According to LAK on r2SCAN geometries, the metal with the most spin at interstitial H (charge 0; with a neutral H atom or a hole on O) in low-density non-crystalline InGaZnO4 (mass density 4.75 g/cm³) (remark: a learned potential made the glass; the isotropic part lacks core polarization; such forms are almost never the stable ones; some sites aren't minima in HSE06; most sites ionize in HSE06) has an isotropic ⁶⁷Zn hyperfine coupling (mean over 7 sites where that is Zn) of -49.0 MHz, an isotropic ⁶⁷Zn hyperfine coupling (lowest of 7 sites where that is Zn) of -78.0 MHz, an isotropic ⁶⁷Zn hyperfine coupling (highest of 7 sites where that is Zn) of 17.0 MHz and a scatter (1σ) of the isotropic ⁶⁷Zn hyperfine coupling (over 7 sites where that is Zn) of 36 MHz.

At the LAK on r2SCAN geometries level, a Zn atom (neighbours O at 2.01, 2.07 and 2.11 Å; H at 1.70 Å; nearest metal Zn at 2.61 Å; 1.7 Å from the defect) at an O vacancy holding one H (charge 0; as H on metal; the missing O was bonded to 4 Zn; nearest metals Zn at 1.7 Å, Zn at 2.1 Å, Zn at 2.2 Å, Zn at 2.7 Å and Ga at 3.2 Å) in amorphous GaZnO_x (Ga/Zn = 1/5) (remark: not checked against measurements; a learned potential made the glass; it may ionize in a larger cell; the isotropic part lacks core polarization; this form is never the stable one in HSE06) shows a ⁶⁷Zn Fermi contact coupling constant of 101 MHz, a zinc-67 principal hyperfine parameter A of smallest magnitude of 94.0 MHz, a principal value of A(⁶⁷Zn) with the second-largest magnitude of 96.0 MHz and a ⁶⁷Zn hyperfine principal value (largest in magnitude) of 113 MHz.

According to HSE06 on r2SCAN geometries, a Zn atom (neighbours O at 1.94, 1.95, 1.96 and 1.97 Å; nearest metal Ga at 2.95 Å; 5.21 Å from the defect) at an O vacancy holding one H (charge 0; as H on metal; the missing O was bonded to 1 Ga and 3 Zn; nearest metals Ga at 2.0 Å, Zn at 2.0 Å, Zn at 2.3 Å, Zn at 2.6 Å and Ga at 3.5 Å) in amorphous GaZnO_x (Ga/Zn = 1/2) (remark: not checked against measurements; a learned potential made the glass; the isotropic part lacks core polarization; this form is never the stable one in HSE06) has a ⁶⁷Zn Fermi contact coupling constant of 19.1 MHz, a zinc-67 principal hyperfine parameter A of smallest magnitude of 18.1 MHz, a principal value of A(⁶⁷Zn) with the second-largest magnitude of 18.2 MHz and a ⁶⁷Zn hyperfine principal value (largest in magnitude) of 21.1 MHz.

At the LAK on r2SCAN geometries level, a Zn atom (neighbours O at 1.94, 1.95 and 1.99 Å; nearest metal Ga at 2.94 Å; 1.75 Å from the defect) with the most spin in its sphere at an O vacancy (charge +1; the missing O was bonded to 1 In and 2 Zn; nearest metals Zn at 1.7 Å, Zn at 2.2 Å, In at 2.2 Å, Zn at 2.8 Å and In at 3.2 Å) in a-InGaZnO (In:Ga:Zn = 1:1:2) (remark: not checked against measurements; a learned potential made the glass; it may ionize in a larger cell; the isotropic part lacks core polarization; this form is never the stable one in HSE06) shows a ⁶⁷Zn Fermi contact coupling constant of 299 MHz, a zinc-67 principal hyperfine parameter A of smallest magnitude of 289 MHz, a principal value of A(⁶⁷Zn) with the second-largest magnitude of 292 MHz and a ⁶⁷Zn hyperfine principal value (largest in magnitude) of 317 MHz.

At the r2SCAN level, a Zn atom (neighbours O at 1.95, 1.99 and 2.05 Å; nearest metal Ga at 2.67 Å; 1.63 Å from the defect) with the most spin in its sphere at an O vacancy (charge +1; the missing O was bonded to 1 Ga and 2 Zn; nearest metals Ga at 1.6 Å, Zn at 1.6 Å, Zn at 2.5 Å, Ga at 3.3 Å and Ga at 3.3 Å) in amorphous GaZnO_x (Ga/Zn = 1/1) (remark: not checked against measurements; a learned potential made the glass; the isotropic part lacks core polarization; this form is never the stable one in HSE06) shows a ⁶⁷Zn Fermi contact coupling constant of 379 MHz, a zinc-67 principal hyperfine parameter A of smallest magnitude of 367 MHz, a principal value of A(⁶⁷Zn) with the second-largest magnitude of 369 MHz and a ⁶⁷Zn hyperfine principal value (largest in magnitude) of 402 MHz.

According to r2SCAN, a Zn atom (neighbours O at 2.00, 2.02, 2.03, 2.10 and 2.29 Å; H at 1.79 Å; nearest metal Ga at 2.87 Å; 1.79 Å from the defect) at interstitial H (charge 0; as H on metal; nearest metals Zn at 1.8 Å, Ga at 2.8 Å, Zn at 2.9 Å, Zn at 3.0 Å and Zn at 3.2 Å) in a-InGaZnO (In:Ga:Zn = 1:3:6) (remark: a learned potential made the glass; the structure isn't a minimum in HSE06; the isotropic part lacks core polarization; this form is never the stable one in HSE06) has a ⁶⁷Zn Fermi contact coupling constant of -20.6 MHz, a zinc-67 principal hyperfine parameter A of smallest magnitude of 2.2 MHz, a principal value of A(⁶⁷Zn) with the second-largest magnitude of -28.1 MHz and a ⁶⁷Zn hyperfine principal value (largest in magnitude) of -35.8 MHz.